Calculated properties

According to DFT (PBEsol), rhombohedral NbLaCa2O6 (R3) (under 16 GPa pressure) has an average volume per atom of 13 Å^3/atom.